DFT results

compound	space group	system	functional	calculated band gap [eV]
LuSeO3F	P-1	-1.5% biaxial strain in the (001) plane	HSE06	5.56
Ag6GeSO8	No. 141	-1% (001) biaxial strain	HSE06	0.82